First-principles data

Crystal & Theory & Remark & Result \\
\hline
film of cubic Pd(111) on trigonal Ba$_{5}$Ta$_{4}$O$_{15}$(0001), lattice match 2 & r²SCAN+rVV10 & this method failed a lab check: work of separation & interface separation energy 0.749 J/m^2 \\
film of orthorhombic AuSn$_{4}$(001) on hexagonal Co(0001) & r²SCAN+rVV10 & - & interface separation energy 2.30 J/m^2; shortest distance across the interface 2.57 Å; work function difference (film minus the substrate) -0.690 eV \\
film of MnSi on Si(111) & r²SCAN & - & interface energy E$_{int}$ 1.18 J/m^2 \\
film of cubic LaZn(110) on cubic NdZn(110) & r²SCAN+rVV10 & - & interface separation energy 2.10 J/m^2; shortest distance across the interface 3.15 Å; work function difference (film minus the substrate) -0.282 eV \\
film of hexagonal Mo$_{2}$GaC(0001) on monoclinic Bi$_{2}$In$_{4}$S$_{9}$(001) & r²SCAN+rVV10 & - & shortest distance across the interface 2.35 Å; interfacial dipole 2.39 eV \\
monoclinic ZrTe$_{3}$(001)/hexagonal BaAgP(11$\bar{2}$0) interface, lattice match 2 & r²SCAN+rVV10 with HSE06 band edges & this method failed a lab check: a barrier's change between two metals on one substrate & Φ$_{Bn}$ 0.583 eV; Φ$_{Bp}$ 0.152 eV \\
P4/nmm BiOI(001) on I41/a SrWO4(001) & r²SCAN+rVV10 & - & interface separation energy 0.328 J/m^2; shortest distance across the interface 3.35 Å; interfacial dipole -0.339 eV \\
P42/mnm MoO2(100) on Pbcn V2C(010) & r²SCAN+rVV10 & - & interface separation energy 3.60 J/m^2; shortest distance across the interface 1.79 Å; work function difference (film minus the substrate) 2.50 eV \\
film of NiSb on Ga$_{2}$AsP(001) & r²SCAN & - & interface energy E$_{int}$ 0.927 J/m^2 \\
trigonal Ge$_{2}$As$_{2}$Te$_{5}$(0001)/hexagonal WS$_{2}$(0001) heterojunction & r²SCAN+rVV10 with HSE06 band edges & - & valence band step from the substrate to the film 0.482 eV; conduction band step from the substrate to the film -0.570 eV \\
P213 CoSi(110) on Cmcm La3TaO7(001) & r²SCAN+rVV10 & this method failed a lab check: work of separation & interface separation energy 1.23 J/m^2 \\
cubic Ca(100)/orthorhombic AgCuS(010) interface, lattice match 3 & r²SCAN+rVV10 with HSE06 band edges & this method failed a lab check: a barrier's change between two metals on one substrate & Φ$_{Bn}$ -0.00853 eV; Φ$_{Bp}$ 1.14 eV \\
film of cubic Nb(100) on cubic SrO(100) & r²SCAN+rVV10 & this method failed a lab check: work of separation & interface separation energy 1.41 J/m^2 \\
Pn-3m Cu2O(110) on P4/nmm PbClF(001) & r²SCAN+rVV10 with HSE06 band edges & - & valence band step from the substrate to the film 3.57 eV; conduction band step from the substrate to the film 1.23 eV \\
R3m BaTiO3(11-20) on I-42d CuGaSe2(101), fit 2 & r²SCAN+rVV10 & - & interface separation energy 0.800 J/m^2; shortest distance across the interface 1.89 Å \\
film of cubic La$_{2}$O$_{3}$(110) on trigonal BaMg$_{2}$Bi$_{2}$(10$\bar{1}$1) & r²SCAN+rVV10 & - & interface separation energy 1.06 J/m^2; shortest distance across the interface 1.95 Å; interfacial dipole -1.91 eV \\
film of tetragonal Sn(100) on monoclinic MoTe$_{2}$(001), lattice match 2 & r²SCAN+rVV10 & - & interface separation energy 0.479 J/m^2; shortest distance across the interface 3.17 Å; work function difference (film minus the substrate) -0.719 eV \\
vertical CaFI/MoO$_{3}$ heterostructure of monolayers & HSE06 with r²SCAN's spin-orbit shift & unreliable, as it has next to no gap & computed E$_{g}$(bottom layer) 3.04 eV; computed E$_{g}$(top layer) 5.25 eV \\
cubic HfC(100)/cubic NaF(100) interface & r²SCAN+rVV10 with HSE06 band edges & this method failed a lab check: a barrier's change between two metals on one substrate & Φ$_{Bn}$ 2.00 eV; Φ$_{Bp}$ 6.84 eV \\
orthorhombic Rh$_{2}$O$_{3}$(100)/cubic Si(100) heterojunction & r²SCAN+rVV10 with HSE06 band edges & - & valence band step from the substrate to the film -0.675 eV; conduction band step from the substrate to the film 0.772 eV \\
film of hexagonal Zr$_{2}$InN(0001) on tetragonal Ba$_{2}$PbO$_{4}$(001) & r²SCAN+rVV10 & this method failed a lab check: work of separation & interface separation energy 4.85 J/m^2 \\
film of cubic Ta$_{3}$Al$_{2}$C(110) on hexagonal Pm(0001) & r²SCAN+rVV10 & - & interface separation energy 3.19 J/m^2; shortest distance across the interface 2.47 Å; work function difference (film minus the substrate) 1.00 eV \\
LaOI on WSe2 & r²SCAN+rVV10 with HSE06 band edges & - & conduction band step from the bottom layer to the top layer 1.02 eV \\
LiTaO$_{3}$(10$\bar{1}$0) (lithium niobate structure) with an Au(001) overlayer & r²SCAN+rVV10 with HSE06 band edges & - & Φ$_{Bn}$ 2.14 eV \\